DFT results

* Ge5Si5C2 (P1), neutral Li interstitial, 48-atom cell, from the pure elements: HSE06 hybrid DFT (remark: doubtful: it includes the strain energy of another functional's geometry) ΔE_f -0.72 eV
* Ti3In2 (R-3m, No. 166): DFT (PBEsol) magnetic moment per atom 0.25 μ_B/atom
* Na2TeO3 (P21/c), N substituting for O (site 3 of 3), 1 in 24: DFT (PBEsol) total magnetization of the cell 1 μB, largest local spin magnetic moment μ_spin 0.444 μB
* Ti3Ta2Nb2N7 (Cm, No. 8), neutral vacant Ta site (site 1 of 2), 42-atom cell, from the pure elements: mBEEF (remark: doubtful: it includes the strain energy of another functional's geometry) ΔE_f 2.23 eV